crystal, space group, case, functional, remark, result
Ga8PAs6Sb, "Pm, No. 6", "neutral point defect V(Ga) (site 3 of 8), relative to the pure elements, supercell of 32 atoms", HSE06, doubtful: it includes the strain energy of another functional's geometry, defect formation enthalpy ΔHf 4.05 eV
Ga5AlN4P2, R3, "neutral N interstitial, 24-atom cell", WC, -, net spin magnetisation per cell 1 Bohr magnetons; largest local spin magnetic moment μ_spin 0.487 Bohr magnetons
rock salt zirconium nitride, "Fm-3m, No. 225", "point defect Pt(Zr), 1 of 27 replaced", rev-vdW-DF2, -, density of states N(E) averaged over approximately EF ± 0.4 eV 0.292 states/eV per atom
CuGe3As4, "Pmn21, No. 31", "point defect Sb(As) (site 1 of 3), 1 of 16 replaced", r2SCAN+D3(BJ)-ATM, -, substitution energy 0.43 eV
BaPtBi, P63/mmc, "(11-20) surface, 4.7 Å film", r²SCAN, -, calculated energy band gap 0.00 eV
Sr4AuGa, P4/mmm, "(110) surface, 10.9 Å film", PBEsol, -, E_vac − EF 2.69 eV
BaSrSiO4, "P21/m, No. 11", "neutral point defect V(Ba), supercell size: 28 atoms", PBEsol, -, net spin magnetisation per cell 2 Bohr magnetons; largest local spin magnetic moment μ_spin 0.370 Bohr magnetons
BiAlO3, -, "(001) surface slab, ca. 10 Å thick, in the ordered crystal's own setting", LDA, -, ionization potential 6.13 eV